Relaxed structures from a DFT study of Rh on In's site in InP (F-43m)

They can include metastable forms and reference structures, such as a clean host or a free molecule. Learned potentials proposed many of the starting structures, and made any amorphous part.

A periodic cell (In107P108Rh, charge +1, net moment 1 μB), relaxed in HSE06:
216
Lattice="0 0 17.7201 0 17.7203 0 -17.7203 0 0" pbc="T T T"
In -8.859 2.953 0
In -5.902 5.903 -0.001
In -14.766 8.859 0.002
In -8.862 8.864 0
In -2.951 8.86 0
In -17.712 11.803 0.007
In -11.825 11.826 0.005
In -14.782 14.783 0.04
In -8.857 14.767 0.002
In -11.802 17.714 0.007
P -16.382 1.261 1.335
P -1.26 16.385 1.334
P -10.333 1.476 1.477
P -4.424 1.479 1.461
P -13.338 4.38 1.466
P -7.38 4.428 1.473
P -1.478 4.425 1.461
P -16.244 7.382 1.475
P -10.348 7.369 1.47
P -4.426 7.381 1.473
P -13.287 10.332 1.477
P -7.367 10.349 1.47
P -1.474 10.335 1.477
P -16.233 13.273 1.485
P -10.331 13.288 1.477
P -4.379 13.339 1.466
P -13.271 16.235 1.485
P -7.381 16.245 1.475
In -2.898 0.031 2.896
In -11.821 2.944 2.947
In -0.029 2.899 2.896
In -14.774 5.895 2.945
In -8.861 5.903 2.95
In -5.902 8.862 2.95
In -2.942 11.823 2.947
In -17.679 14.787 2.932
In -5.894 14.776 2.945
In -14.785 17.681 2.933
In -8.857 -0.001 2.953
In -5.904 2.956 2.952
In -2.954 5.905 2.952
In -17.718 8.859 2.953
In -11.811 8.853 2.953
In -14.753 11.8 2.966
In -8.851 11.812 2.953
In -11.798 14.754 2.966
P -13.318 1.466 4.401
P -7.377 1.475 4.425
P -1.467 1.468 4.432
P -16.254 4.38 4.38
P -10.344 4.423 4.422
P -4.428 4.429 4.427
P -13.296 7.372 4.423
P -7.383 7.384 4.424
P -1.474 7.378 4.424
P -16.243 10.333 4.432
P -10.333 10.334 4.427
P -4.422 10.345 4.422
P -13.283 13.284 4.436
P -7.371 13.297 4.423
P -1.465 13.32 4.401
P -16.234 16.236 4.446
P -10.331 16.244 4.432
P -4.379 16.255 4.381
In -5.88 0.003 5.881
In -14.773 2.944 5.897
In -8.862 2.95 5.902
In -2.955 2.957 5.905
In -11.815 5.902 5.904
In -5.908 5.909 5.904
In -0.001 5.881 5.881
In -14.767 8.853 5.908
In -8.858 8.859 5.906
In -2.948 8.864 5.902
In -17.714 11.828 5.893
In -11.806 11.807 5.913
In -5.901 11.817 5.904
In -14.753 14.755 5.92
In -8.851 14.768 5.908
In -2.942 14.774 5.897
In -17.713 17.714 5.916
In -11.826 17.715 5.893
P -16.242 1.476 7.385
P -10.346 1.472 7.374
P -4.425 1.475 7.379
P -13.298 4.423 7.375
P -7.386 4.429 7.378
P -1.473 4.426 7.379
P -16.25 7.368 7.372
P -10.339 7.382 7.38
P -4.428 7.387 7.378
P -13.292 10.334 7.386
P -7.381 10.341 7.38
P -1.471 10.348 7.373
P -16.243 13.289 7.388
P -10.333 13.294 7.386
P -4.421 13.299 7.375
P -13.288 16.244 7.388
P -1.474 16.244 7.386
P -7.367 16.251 7.372
In -14.767 -0.001 8.862
In -8.862 0 8.857
In -2.951 0.001 8.86
In -11.818 2.95 8.857
In -5.909 2.953 8.855
In 0 2.952 8.86
In -14.77 5.903 8.859
In -8.862 5.907 8.858
In -2.951 5.91 8.855
In -11.813 8.859 8.861
In -5.906 8.863 8.858
In 0.001 8.864 8.857
In -14.767 11.813 8.867
In -8.858 11.815 8.861
In -2.948 11.819 8.857
In -17.718 14.768 8.862
In -11.811 14.768 8.867
In -5.901 14.771 8.859
P -13.296 1.475 10.343
P -7.382 1.475 10.337
P -1.478 1.479 10.336
P -16.246 4.427 10.34
P -10.342 4.429 10.333
P -4.431 4.433 10.331
P -13.296 7.384 10.336
P -7.385 7.387 10.334
P -1.474 7.383 10.337
P -10.339 10.34 10.338
P -4.428 10.343 10.333
P -13.296 13.297 10.348
P -7.382 13.297 10.336
P -1.473 13.297 10.343
P -16.244 16.246 10.339
P -4.425 16.248 10.34
P -16.25 10.349 10.352
P -10.348 16.251 10.352
In -11.838 0.002 11.838
In -5.9 0.002 11.819
In -0.001 0.003 11.807
In -14.768 2.954 11.817
In -8.864 2.953 11.81
In -2.956 2.958 11.808
In -11.815 5.909 11.811
In -5.909 5.91 11.81
In -0.001 5.901 11.819
In -14.77 8.862 11.817
In -8.861 8.863 11.813
In -2.951 8.866 11.81
In -11.815 11.816 11.818
In -5.907 11.817 11.811
In -0.001 11.84 11.839
In -14.774 14.776 11.825
In -8.861 14.771 11.817
In -2.953 14.77 11.817
P -16.258 1.478 13.298
P -10.34 1.475 13.294
P -4.42 1.485 13.3
P -13.293 4.429 13.292
P -7.389 4.433 13.287
P -1.484 4.42 13.3
P -16.246 7.381 13.293
P -10.342 7.387 13.291
P -4.431 7.39 13.287
P -13.298 10.345 13.297
P -7.386 10.343 13.291
P -1.473 10.342 13.294
P -16.253 13.34 13.341
P -10.343 13.299 13.297
P -4.427 13.294 13.292
P -7.379 16.247 13.293
P -13.338 16.254 13.34
P -1.476 16.26 13.298
In -14.82 0.029 14.822
In -8.859 0.001 14.768
In -2.941 0.011 14.78
In -0.01 2.941 14.781
In -11.813 2.957 14.763
In -5.912 2.958 14.762
In -14.768 5.904 14.765
In -8.864 5.911 14.767
In -2.957 5.913 14.763
In -11.817 8.863 14.77
In -5.909 8.866 14.767
In 0.001 8.86 14.768
In -14.772 11.822 14.776
In -8.862 11.819 14.77
In -2.955 11.815 14.764
In -11.821 14.773 14.776
In -5.903 14.769 14.765
In -0.028 14.823 14.823
P -7.384 1.48 16.241
P -16.258 4.424 16.243
P -10.34 4.427 16.246
P -4.422 4.423 16.235
P -13.295 7.378 16.245
P -7.382 7.384 16.245
P -1.478 7.385 16.241
P -16.242 10.335 16.244
P -10.345 10.347 16.248
P -4.425 10.342 16.246
P -7.377 13.296 16.245
P -10.333 16.243 16.244
P -4.424 16.26 16.242
P -1.385 1.385 16.342
P -13.286 1.468 16.252
P -13.315 13.317 16.253
P -1.467 13.287 16.252
P -16.379 16.381 16.462
In -5.913 0.003 17.718
Rh -0.025 0.027 17.69
In -14.82 2.9 17.689
In -2.944 2.945 17.71
In -11.838 5.882 17.718
In -0.002 5.914 17.718
In -5.88 11.839 17.718
In -2.899 14.822 17.689

A periodic cell (In107P108Rh, charge -1, net moment 3 μB), relaxed in HSE06:
216
Lattice="0 0 17.7201 0 17.7203 0 -17.7203 0 0" pbc="T T T"
In -11.827 0.001 -0.001
In -5.892 0.001 0
In -14.815 2.906 0.024
In -8.86 2.951 -0.001
In -11.825 5.896 0.001
In 0.001 5.894 0
In -14.77 8.861 -0.001
In -8.859 8.861 -0.001
In -2.949 8.861 -0.001
In -5.895 11.826 0.001
In 0 11.829 -0.001
In -8.86 14.772 -0.001
In -2.905 14.816 0.024
Rh -17.717 17.718 0.002
P -16.35 1.374 1.37
P -1.372 16.351 1.369
P -10.34 1.477 1.475
P -4.417 1.475 1.474
P -13.307 4.415 1.469
P -7.38 4.428 1.476
P -1.474 4.418 1.474
P -16.244 7.382 1.475
P -10.34 7.381 1.473
P -4.427 7.382 1.476
P -13.293 10.341 1.475
P -7.379 10.342 1.473
P -1.475 10.341 1.475
P -16.246 13.305 1.473
P -10.34 13.295 1.475
P -4.413 13.308 1.469
P -13.304 16.248 1.473
P -7.38 16.246 1.475
In -14.816 0.027 2.903
In -8.86 0.001 2.949
In -17.695 2.906 2.904
In -5.895 2.946 2.944
In -8.859 5.905 2.949
In -2.945 5.896 2.944
In -11.816 8.862 2.949
In -5.903 8.861 2.949
In 0 8.861 2.949
In -14.776 11.827 2.944
In -8.86 11.818 2.949
In -11.826 14.777 2.943
In -0.026 14.817 2.903
In -2.905 17.697 2.904
In -11.823 2.952 2.95
In -14.769 5.899 2.95
In -2.951 11.824 2.95
In -5.897 14.77 2.95
P -13.307 1.471 4.412
P -7.38 1.477 4.426
P -1.474 1.475 4.417
P -16.25 4.415 4.412
P -10.338 4.429 4.427
P -4.428 4.429 4.428
P -13.292 7.383 4.427
P -7.383 7.384 4.428
P -1.476 7.382 4.426
P -16.244 10.341 4.426
P -10.337 10.339 4.428
P -4.427 10.34 4.427
P -13.292 13.294 4.427
P -7.382 13.294 4.427
P -1.47 13.308 4.412
P -16.246 16.248 4.416
P -10.34 16.245 4.426
P -4.413 16.251 4.412
In -11.825 0.004 5.894
In -5.895 -0.001 5.894
In 0 0.001 5.892
In -2.945 2.946 5.894
In -14.769 2.952 5.896
In -8.86 2.951 5.903
In -17.718 5.896 5.894
In -11.815 5.906 5.904
In -5.904 5.905 5.903
In -14.77 8.862 5.903
In -8.86 8.861 5.904
In -2.95 8.861 5.903
In -11.816 11.818 5.903
In -5.905 11.817 5.904
In -0.002 11.827 5.894
In -14.776 14.777 5.893
In -8.86 14.771 5.903
In -2.951 14.77 5.896
P -16.244 1.477 7.38
P -10.34 1.475 7.379
P -4.427 1.477 7.38
P -13.292 4.429 7.381
P -7.382 4.429 7.383
P -1.476 4.428 7.38
P -16.246 7.381 7.379
P -10.337 7.384 7.382
P -4.428 7.384 7.383
P -13.292 10.339 7.382
P -7.383 10.338 7.382
P -1.473 10.342 7.379
P -16.244 13.295 7.379
P -10.337 13.293 7.382
P -4.427 13.294 7.381
P -13.293 16.245 7.379
P -7.379 16.247 7.379
P -1.475 16.246 7.38
In -14.77 0.001 8.859
In -8.859 0.002 8.86
In -2.949 0.001 8.86
In -11.816 2.951 8.86
In -5.903 2.951 8.86
In 0 2.951 8.86
In -14.77 5.905 8.86
In -8.86 5.906 8.859
In -2.95 5.905 8.86
In -11.815 8.861 8.859
In -5.905 8.861 8.859
In 0 8.861 8.86
In -14.77 11.818 8.859
In -8.86 11.817 8.859
In -2.95 11.817 8.86
In -11.816 14.771 8.859
In -5.903 14.771 8.86
In 0 14.772 8.859
P -13.293 1.477 10.339
P -7.378 1.474 10.341
P -1.475 1.476 10.339
P -16.243 4.428 10.339
P -10.337 4.429 10.337
P -4.427 4.428 10.339
P -13.291 7.384 10.337
P -7.382 7.384 10.337
P -1.473 7.38 10.341
P -16.246 10.342 10.34
P -10.337 10.338 10.337
P -4.428 10.338 10.337
P -13.292 13.294 10.337
P -7.383 13.293 10.337
P -1.476 13.294 10.339
P -16.244 16.246 10.339
P -10.34 16.247 10.34
P -4.427 16.245 10.339
In -11.825 -0.001 11.825
In -5.893 0.004 11.826
In 0.001 0.001 11.827
In -14.775 2.946 11.824
In -8.859 2.951 11.816
In -2.95 2.951 11.824
In -11.816 5.905 11.816
In -5.904 5.905 11.815
In -0.002 5.895 11.826
In -14.77 8.861 11.816
In -8.86 8.861 11.814
In -2.95 8.861 11.816
In -17.718 11.826 11.825
In -11.815 11.816 11.814
In -5.904 11.817 11.816
In -14.769 14.77 11.822
In -8.859 14.771 11.816
In -2.945 14.776 11.824
P -16.245 1.475 13.302
P -10.339 1.477 13.292
P -4.411 1.47 13.308
P -13.291 4.429 13.291
P -7.38 4.428 13.292
P -1.468 4.412 13.308
P -16.243 7.382 13.292
P -10.337 7.384 13.291
P -4.427 7.382 13.292
P -13.292 10.34 13.292
P -7.382 10.338 13.291
P -1.476 10.34 13.292
P -16.25 13.308 13.306
P -10.338 13.294 13.292
P -4.428 13.293 13.291
P -7.38 16.245 13.292
P -1.474 16.247 13.302
P -13.307 16.251 13.306
In -8.86 0.001 14.77
In -2.902 0.026 14.817
In -11.825 2.946 14.774
In -0.024 2.904 14.817
In -5.895 2.951 14.769
In -14.775 5.896 14.774
In -8.859 5.905 14.769
In -2.95 5.897 14.769
In -11.816 8.861 14.769
In -5.903 8.861 14.769
In 0 8.861 14.77
In -14.769 11.824 14.768
In -8.86 11.817 14.769
In -2.945 11.826 14.774
In -17.695 14.816 14.814
In -11.823 14.77 14.768
In -5.895 14.776 14.774
In -14.815 17.697 14.814
P -13.303 1.475 16.245
P -7.38 1.476 16.244
P -16.245 4.418 16.245
P -10.339 4.428 16.243
P -13.293 7.382 16.243
P -7.378 7.38 16.246
P -1.475 7.381 16.244
P -16.244 10.341 16.244
P -10.34 10.342 16.246
P -4.427 10.34 16.243
P -13.307 13.308 16.249
P -7.38 13.294 16.243
P -1.474 13.304 16.245
P -10.34 16.246 16.244
P -4.417 16.247 16.245
P -4.411 4.412 16.251
P -16.35 16.351 16.347
P -1.366 1.367 16.353
In -2.902 2.903 17.695
In -5.893 5.895 17.717
In -11.825 11.827 17.716
In -14.816 14.817 17.693
